Simulation summary

Within GLLB-SC, ScAl3N4 (Cm) is found to have a CBM effective mass of 0.34 m₀.
Within r2SCAN, Sr2AlTaO6 (strontium aluminum tantalate) (P4/mmm) (under biaxial strain of +0.75% in the (110) plane) (remark: doubtful) is found to have a CBM effective mass of 0.43 m₀.
cubic potassium cadmium trifluoride was studied in PBE, where its CBM effective mass equals 0.45 m₀.
A two-dimensional crystal of MoW3Se8 was studied in LAK, where its CBM effective mass equals 0.37 m₀.